First-principles data

| Crystal | Symmetry | System | Functional | Theoretical lowest direct bandgap [eV] |
|---|---|---|---|---|
| PI3 | R-3 | -1% uniaxial strain along [1-100] | r²SCAN+D3(BJ) | 2.426 |